Q: What does PBE give for Li₂TaAsO₆ (space group R3) (+1.2% biaxial strain in the (0001) plane)?
A: The lattice parameter a is 5.118 Å, the lattice constant c is 13.20 Å, the theoretical density is 6.083 g/cm^3, the avg. NN distance rNN is 1.907 Å, the smallest first-neighbour distance of tantalum is 1.958 Å and the longest Ta–X distance (X = first-shell neighbor) is 2.038 Å.

Task: estimate the HSE06@PBE result for BaSrZr₂O₆ (space group Amm2).
Answer: calculated minimum vertical band gap 5.464 eV